Calculated properties

formula, symmetry, method, remark, alloy formation enthalpy from the C2 parent compounds GeSiO4 and GeSnO4 [meV atom⁻¹]
ordered Ge0.5Sn0.25Si0.25O2, P1, RPBE, doubtful: it includes the strain energy of another functional's geometry, -4.315